CdPbF₆ in #148; r²SCAN (remark: without LO-TO splitting); highest zone-center phonon 541 cm⁻¹
Lu₄C₃ in #220; SevenNet-l3i5 (machine-learned potential); shear modulus (Hill average) 23.36 GPa; Young's modulus (Hill average) 65.62 GPa; elastic constant C11 139.0 GPa; elastic constant C12 101.9 GPa; elastic constant C44 27.24 GPa; Poisson's ratio (Hill average) 0.404
In2AsAlSb4 in Pm; DFT-LDA; volume 31.7 Å³ per atom
CaMgTl₂Cl₆ in #148; r²SCAN; mean electronic relative permittivity 3.323; long-wavelength refractive index (mean over directions) 1.823; birefringence (extraordinary less ordinary index) -0.022
TaAu₂Cu in #123; EAM (force field) (remark: doubtful: it relaxed to a cell whose proportions differ from the given one's by over 8%); elastic constant C44 61.15 GPa; Poisson's ratio (Hill average) 0.423; longitudinal speed of sound in a polycrystal 3.049 km/s; transverse speed of sound in a polycrystal 1.115 km/s; elastic Debye temperature 148.3 K
tetragonal BaO2 in I4/mmm; r²SCAN; density 5.649 g/cm³; mean distance to the nearest neighbour 1.883 Å; lattice constant a 3.810 Å; lattice constant c 6.858 Å; mean distance from the Ba site to its 8 nearest neighbours 2.768 Å; vs expt.: density = 5.43 g/cm³ (tetragonal), a = 3.806, c = 6.841 Å (C11)
Ta2V4C3 in P3m1; DFT-LDA; calculated band gap 0.00 eV
Zn5Ge in C2/m, on the lattice of Pd5Ge; vdW-DF3-opt1; density of states within about 0.2 eV of the Fermi level 0.313 states/eV per atom
dhcp palladium in #194; GGA-PBEsol (remark: without LO-TO splitting); highest zone-center phonon 230 cm⁻¹
SrAg₂SiSe₄ in #121, lattice parameters set to BaAg₂SiSe₄ values; HSE; calculated band gap 1.13 eV
MnFe2Co3 in P4/mmm, +2.4% biaxial strain in the (110) plane, other dimensions held; MACE-MPA-0 (machine-learned potential) (remark: without LO-TO splitting); highest zone-center phonon 244 cm⁻¹
NbWVO₉ in #156; optB86b-vdW; magnetic moment 0.00 μB per atom
CaAuLi in #44; HSE; formation energy -0.51 eV per atom
LiLuRuH6 in F-43m; PBEsol+DMFT; largest lasting moment of a d shell in the paramagnet 0.043 μB; largest instantaneous moment of a d shell 1.285 μB
zinc hexafluorostannate (ZnSnF₆) in #148, (0001) in-plane biaxial strain of +1.5%; HSE06+BSE; binding energy of the lowest direct exciton 1.225 eV; refractive index at 589 nm with excitons 1.546
AuPd in #141, lattice parameters set to PtPd values; TM; density of states within about 0.2 eV of the Fermi level 0.698 states/eV per atom
PbCdSeTe in R3m; SCAN; calculated smallest direct gap 1.063 eV
Ca₆GeO₈ in #225; SevenNet-0+D3(BJ) (machine-learned potential); bulk modulus 106 GPa
Al4P2AsSb in Amm2, -1.5% biaxial strain in the (001) plane; r²SCAN; energy relative to the unstrained cell 4.033 meV/atom; mean in-plane stress, positive in tension -1.891 GPa
LuY₄ in #87; r²SCAN; resistivity from phonons at 300 K (in the basal plane) 79.38 μΩ cm; resistivity from phonons at 300 K (along c) 64.12 μΩ cm; electron-phonon coupling constant λ 0.778; electrons' mean free path at 300 K 1.791 nm
YbPdAu₄ in #216; r²SCAN (remark: doubtful: two programs disagree under PBEsol); formation energy -0.47 eV per atom
YPdP in P63/mmc, on the lattice of LaPdP; GGA-PBEsol; calculated band gap 0.00 eV
MgLa₂Y in #99, (001) in-plane biaxial strain of +1.6%; SOGGA (remark: without LO-TO splitting); highest zone-center phonon 207 cm⁻¹
L12 TiAl3 in Pm-3m; PET-OMAD-S (machine-learned potential); volume 15.4 Å³ per atom
InZr₄Cu in #123; r²SCAN; density of states within about 0.4 eV of the Fermi level 0.802 states/eV per atom; highest zone-centre vibration of the computed cell 204.8 cm⁻¹
SnGeSi₂O₈ in #10; r²SCAN; hole mass (harmonic mean over directions) 1.336 m_e
palladium silicide (Pd₂Si) in #129; MACE-MPA-0 (machine-learned potential); formation energy -0.62 eV per atom; vs expt.: Pd2Si (P-62m): formation enthalpy = -240 kJ/mol (298 K)
LaHBrI in R3m; PET-MAD-S 1.6+D3(BJ) (machine-learned potential) (remark: without LO-TO splitting); highest zone-center phonon 886 cm⁻¹
K₄AuBr₂Cl in #10; DFT-LDA; electron effective mass 0.65 electron masses
RbYSnBr₆ in #149, lattice parameters set to RbScSnBr₆ values; HSE03; calculated band gap 4.13 eV
Cr₂Ir in #63, +1.12% shear, axes [100] and [010]; r²SCAN; lowest optical phonon at the zone centre (negative if imaginary) 101.1 cm⁻¹
Mg₂PbSnSe₄ in #25; r2SCAN+rVV10; calculated band gap 0.90 eV